Calculated properties

one P atom on suspended monolayer hexagonal BN with a single B vacancy, its 3 rim atoms substituted with O by r²SCAN+rVV10 (remark: bonds of the sheet break open; the atom probably desorbs more easily than it passes; assumes that the spin changes freely) => ZPVE correction to the penetration barrier from the adsorption site 0.05 eV
single P atom on free-standing 1H-WSe₂ (monolayer), two Se vacancies, one per face, at the shortest possible distance by r²SCAN+rVV10 (remark: bonds of the sheet break open; only between two bound sites, not for getting free; leaving the opening costs more) => ZPVE correction to the penetration barrier from the adsorption site -0.01 eV